{"formula": "hexagonal Ba3SnIr2O9", "sg": "P63/mmc", "xc": "r2SCAN", "energy above competing phases [meV/atom]": 26}
{"formula": "tetragonal Ba3Lu2O6(001) surface", "sg": "I4/mmm", "xc": "r2SCAN", "surface energy [J/m2]": 0.70}
{"formula": "monoclinic Ni2GaGe", "sg": "P21", "xc": "r2SCAN", "shear modulus [GPa]": 54, "Young's modulus [GPa]": 146}
{"formula": "tetragonal ZrGa3", "sg": "I4/mmm", "xc": "r2SCAN", "density [g/cm³]": 7.31, "energy above competing phases [meV/atom]": 17, "cohesive energy [eV/atom]": 4.06, "states at Fermi level [per eV per atom]": 0.26}
{"formula": "orthorhombic LuHf2Pt3Sn2Bi(100) surface", "sg": "Cmc21", "xc": "r2SCAN", "work function [eV]": 3.82}
{"formula": "hexagonal BaAlSi", "sg": "P63/mmc", "xc": "r2SCAN", "bulk modulus [GPa]": 52}
{"formula": "orthorhombic MnIn4ON4", "sg": "Cmc21", "xc": "r2SCAN+rVV10", "formation energy [eV/atom]": -0.48}
{"formula": "triclinic Zr2Si2Te3Se4", "sg": "P-1", "xc": "r2SCAN+rVV10", "density [g/cm³]": 4.62, "energy above competing phases [meV/atom]": 34, "cohesive energy [eV/atom]": 4.48}
{"formula": "tetragonal SrCu2SiS4", "sg": "I-42m", "xc": "HSE06+D3", "formation energy [eV/atom]": -1.08}
{"formula": "elpasolite Rb2NaCrF6", "xc": "r2SCAN+U", "mean surface energy of the equilibrium shape [J/m²]": 0.53, "share of the equilibrium shape on its main form of face [%]": 36, "flatness of the equilibrium shape": 1, "elongation of the equilibrium shape": 1, "sphericity of the equilibrium shape": 0.96, "formation energy of a 5 nm particle [eV per atom]": -3.093}
{"formula": "K2GdBr5", "sg": "Pnma", "xc": "r2SCAN", "remark": "the magnetic order is undecided", "net magnetic moment [μB/atom]": 0.88}
{"formula": "rhombohedral InAlF6", "sg": "R-3", "xc": "r2SCAN+rVV10", "bulk modulus [GPa]": 39}